Calculated properties

## MgNiO$_{2}$ (R$\bar{3}$m), temperature: 300, mass of: Mg, mass: 58.7
Boltzmann equation in r²SCAN+U, with Mg's mass set to 58.7 results
remark: without scattering by spins
average lattice thermal conductivity at room temperature (BTE, r2SCAN+U) with the atomic mass of one element changed: 25.54 W/(m·K)
phonon thermal conductivity κ$_{ph}$ in the best heat-conducting direction at room temperature with the mass of one atomic species altered (Boltzmann transport, r2SCAN with a Hubbard U correction): 26.22 W/(m·K)
r2SCAN+U BTE phonon thermal conductivity κ$_{ph}$ in the direction of poorest heat conduction at room temperature, with one element's atomic mass changed: 25.20 W/(m·K)
ratio of κ$_{ph}$ in the most conductive direction to that in the least conductive at room temperature with one element assigned a different mass (BTE, r2SCAN with Hubbard U): 1.04
r2SCAN+U BTE mean phonon thermal conductivity κ$_{ph}$ at room temperature with no isotope disorder and the mass of one element substituted: 26.63 W/(m·K)
κ$_{L}$ along a at room temperature (r2SCAN+U BTE, one element's mass changed): 25.20 W/(m·K)